Calculated properties

1. orthorhombic ZrO2 [Pca21, no. 29], substitutional Nb impurity at the Zr site: r²SCAN with HSE06 band edges (remark: a charge may not be stable; the carriers may be the host's own; a further charge may be stable; this method missed its lab check) lowest stable net charge -5 e
2. C-type Dy2O3, substitutional Br impurity at the O site: DFT-HSE06 (remark: a lower state may be missing; a charge may not be stable; a further charge may be stable; this method missed its lab check) lowest stable net charge -1 e
3. 2H-WSe2, substitutional C impurity at the W site: DFT-HSE06 lowest stable net charge -2 e
4. Mg3CdTe4 [P-43m], Ir on Cd's site, an ordered alloy: DFT-HSE06 lowest stable net charge -1 e
5. stibnite Sb2S3, substitutional Mo impurity at the Sb site, 4c Wyckoff site, 5 S neighbors, mean distance 2.70 Å: DD-RSH-CAM (remark: the carriers may be the host's own; a further charge may be stable) lowest stable net charge -2 e
6. rhombohedral BaTiO3, substitutional Nb impurity at the Ba site: r²SCAN with HSE06 band edges (remark: a lower state may be missing; a further charge may be stable) lowest stable net charge 1 e
7. cubic ordered ZnSe0.25S0.75 [P-43m, no. 215], Ta in an interstitial position, alloy with an ordered atomic arrangement: DD-RSH-CAM (remark: a lower state may be missing; this method missed its lab check) lowest stable net charge -1 e
8. luzonite Ga3AlAs4 [P-43m], interstitial N, an ordered alloy: r²SCAN with HSE06 band edges (remark: a lower state may be missing) lowest stable net charge -1 e